- IrAl₄Ge (I4₁/amd): r2SCAN square root of the mean-square Fermi velocity 0.80 ×10⁶ m/s, electron–phonon coupling-weighted log-average phonon energy ħω_log 20 meV, α²F(ω)/ω-weighted RMS phonon energy 27 meV, EPC constant λ × second moment of the phonon energy ⟨ω²⟩ 280 meV², phonon energy at 50% of the integrated e-ph coupling strength λ 21 meV, high-energy cut-off of the phonon spectrum 50 meV
- Mg₄GeSi (P4/mmm), electron carriers: r2SCAN with spin–orbit coupling (remark: The undoped crystal's own electrons and holes change the coefficient by 10 μV/K or more up to 10¹⁹ per cm³ at 600 K and up to 10¹⁹ at 900 K, and the second set's often at heavier doping and lower temperature too. Those values hang on the gap, and on giving electrons and holes the same relaxation time. r2SCAN usually makes a gap too narrow. HSE06 gives these bands a gap of 0.39 eV) peak τ-scaled power factor σS²/τ at 300 K 8.0 ×10¹⁰ W/(m K² s), peak τ-scaled power factor σS²/τ at 600 K 32 ×10¹⁰ W/(m K² s), peak τ-scaled power factor σS²/τ at 900 K 69 ×10¹⁰ W/(m K² s)